First-principles data

At the r2SCAN + T-matrix and Boltzmann transport level, a Bi_{Mg} center in rock salt MgO (q = +1, defect density 1×10²⁰ cm⁻³, without phonon-carrier scattering) (remark: this method missed its lab check on dopants that give free carriers; the defect's scattering is probably a little low) shows an average phonon-defect scattering rate at 2 THz of 10 ns⁻¹, an average phonon-defect scattering rate at 3 THz of 350 ns⁻¹, an average phonon-defect scattering rate at 4 THz of 230 ns⁻¹, an average phonon-defect scattering rate at 6 THz of 90 ns⁻¹, an average phonon-defect scattering rate at 8 THz of 150 ns⁻¹ and an average phonon-defect scattering rate at 12 THz of 220 ns⁻¹.
According to HSE06//r2SCAN+rVV10, the removal of one surface atom as SiBr2(g) on (2×1)-reconstructed Si(100) with one H on every dimer atom after H→Br exchange of 3.4 per nm² (surface area of 1.18 nm² per cell) (remark: not checked against measurements; an upper bound) has an energy required for removal at the least strongly held site found, any ligands being taken from the surface of 5.70 eV.